compound, symmetry, case, theory, remark, result, experiment
Si2C3, "C2/m, No. 12", "+2% [100] uniaxial strain, lateral dimensions fixed", GLLB-SC, -, hole mass (harmonic mean over directions) 0.431 m_e, -
caesium bismuth telluride, "C2/m, No. 12", "(100) biaxial strain, ε = +2%", r2SCAN, -, "hole mass (harmonic mean over directions) 0.333 m_e; energy relative to the unstrained cell 5.286 meV/atom; mean in-plane stress, positive in tension 1.042 GPa", -
CdZn3S2Se2, "Pmm2, No. 25", -, r2SCAN, -, hole mass (harmonic mean over directions) 0.365 m_e; shear modulus (Hill average) 26.79 GPa; Young's modulus (Hill average) 70.93 GPa; Poisson's ratio (Hill average) 0.324; longitudinal speed of sound in a polycrystal 4.582 km/s, -
AsS3F, "Pc, No. 7", -, rev-vdW-DF2, doubtful: it relaxed to a cell whose proportions differ from the given one's by over 8%, hole mass (harmonic mean over directions) 0.270 m_e, -
YNi2TaO6, "R3, No. 146", -, PBEsol, doubtful, hole mass (harmonic mean over directions) 3.382 m_e, -
LuOBr, Pmmn, -, rVV10, doubtful, hole mass (harmonic mean over directions) 1.660 m_e, -
Na4HgP2, "R-3m, No. 166", -0.75% [0001] uniaxial strain, PBEsol, -, "hole mass (harmonic mean over directions) 0.728 m_e; energy relative to the unstrained cell 0.358 meV/atom; uniaxial stress, positive in tension -0.475 GPa", -
Ir2SbAsS2, "P2_1, No. 4", -, PBEsol, -, hole mass (harmonic mean over directions) 0.475 m_e, -
zinc-blende CdS, F-43m, -, v2-sregTM, -, hole mass (harmonic mean over directions) 0.333 m_e, "CdS (wurtzite, P63mc): hole mass = 0.8 m_e"
Cd2HgMgTe4, Cm, -, r2SCAN, -, hole mass (harmonic mean over directions) 0.204 m_e, -
trirutile magnesium ditantalate, -, -3% [110] uniaxial strain, r2SCAN, -, "hole mass (harmonic mean over directions) 1.828 m_e; energy relative to the unstrained cell 12.71 meV/atom; uniaxial stress, positive in tension -12.14 GPa", -
LaSH, "P-6m2, No. 187", -, PBEsol+SOC, -, hole mass (harmonic mean over directions) 0.404 m_e, -
InGa2Al3As6, "P3m1, No. 156", -, AK13, -, hole mass (harmonic mean over directions) 0.370 m_e, -
Cu4InGaAl2S8, Amm2, -1% uniaxial strain along [100], PBEsol, -, "hole mass (harmonic mean over directions) 0.413 m_e; energy relative to the unstrained cell 0.617 meV/atom; uniaxial stress, positive in tension -0.970 GPa", -
CsK5As2, P3m1, -, SCAN+rVV10, doubtful, hole mass (harmonic mean over directions) 1.912 m_e, -
Pb2MgZnS4, "Pm, No. 6", -, WC, -, hole mass (harmonic mean over directions) 0.883 m_e, -
GeBiSbTe4, -, sheet, optB88-vdW, -, hole mass (harmonic mean over directions) 0.487 m_e, -
C4H10N2O4, "Pccn, No. 56", "(010) biaxial strain, ε = -2%", r2SCAN+D3(BJ)-ATM, doubtful, hole mass (harmonic mean over directions) 6.357 m_e, -
Hg3Be5S7Se, "P3m1, No. 156", -, r2SCAN, -, hole mass (harmonic mean over directions) 0.635 m_e, -
Sr3SnHf2O9, "P4/mmm, No. 123", at a pressure of 1.5 GPa, mBJ, -, hole mass (harmonic mean over directions) 1.587 m_e, -
Sc2BiSbS6, Cm, -, r2SCAN+D3(BJ), -, hole mass (harmonic mean over directions) 0.873 m_e, -
Ag5FBr4, "I4/mmm, No. 139", -, GFN1-xTB (tight binding), doubtful, hole mass (harmonic mean over directions) 1.633 m_e, -
CH7N7O4, "Pc, No. 7", "(001) biaxial strain, ε = +3.6%", HSE06+D3(BJ), doubtful, hole mass (harmonic mean over directions) 4.943 m_e, -
La3YSc2O9, P3m1, on the lattice of La3YLu2O9, r2SCAN, -, hole mass (harmonic mean over directions) 4.159 m_e, -
C14H12Cl6Si2, "P-1, No. 2", at a pressure of 1 GPa, r2SCAN+D3(BJ), doubtful: the cell isn't fully relaxed, hole mass (harmonic mean over directions) 4.979 m_e, -
CuZnHgBS4, "I-4, No. 82", same cell size and shape as CuZnHgBSe4, PBEsol, doubtful: the gap is so narrow that the bands may be inverted, hole mass (harmonic mean over directions) 0.222 m_e, -
B2 magnesium monoxide, -, at a pressure of 12 GPa, r2SCAN, -, hole mass (harmonic mean over directions) 1.069 m_e, -
MgZnS2, "Pmc2_1, No. 26", "-3.6% [010] uniaxial strain, lateral dimensions fixed", r2SCAN, -, "hole mass (harmonic mean over directions) 0.672 m_e; energy relative to the unstrained cell 9.525 meV/atom; uniaxial stress, positive in tension -3.943 GPa", -
In3Al2AsSb4, "Imm2, No. 44", -, r2SCAN+D3(BJ), -, hole mass (harmonic mean over directions) 0.115 m_e, -
La2AgAuO4, "P-1, No. 2", -1% [010] uniaxial strain, SCAN, doubtful, hole mass (harmonic mean over directions) 0.852 m_e, -
AgAlGeO4, "I-4, No. 82", -, PBEsol, -, hole mass (harmonic mean over directions) 3.094 m_e, -
common salt, "R3m, No. 160", "(11-20) biaxial strain, ε = -3%", PBEsol+D3, -, hole mass (harmonic mean over directions) 2.034 m_e, -